{"formula": "Zn2SnO4 (P4122) doped to 3.1×10²¹ cm⁻³ with Zr on the Zn sublattice (12.5% of sites)", "case": "neutral dopant in a periodic supercell, site coordinated by 4 O, undoped r2SCAN lattice parameters, site symmetry 1, without SOC", "xc": "HSE06 on r²SCAN geometries", "remark": "not checked against measurements; the host is distorted throughout the cell; another form is close in energy, and other methods may prefer it; the conduction band edge is ill-defined", "ΔEC on doping, lowest sublevel of the split edge [eV]": -1.675, "spectral weight carried by the lowest level arising from the conduction-band-edge splitting [%]": 37, "shift of the second-lowest split CBM level upon doping [eV]": 1.047, "unfolding weight of the second CBM sublevel in order of increasing energy [%]": 42}